DFT results

GGA-PBEsol gives Pt5Ge4 in I4/m a density of 13.38 g/cm³, an energy above competing phases of 165 meV/atom and a states at Fermi level of 0.41 per eV per atom.
r2SCAN meta-GGA predicts that bismuth selenochloride (BiSeCl) in Pnma has a density of 6.07 g/cm³, an energy above competing phases of -25 meV/atom and a cohesive energy of 2.81 eV/atom.
HSEsol gives PtSc24Te12S23 in Pmm2 a volume of 24.1 Å³ per atom.
r2SCAN meta-GGA gives Ti2Mo2Rh2C2N in P63mc a density of 8.42 g/cm³, an energy above competing phases of 120 meV/atom, a cohesive energy of 6.40 eV/atom and a states at Fermi level of 0.58 per eV per atom.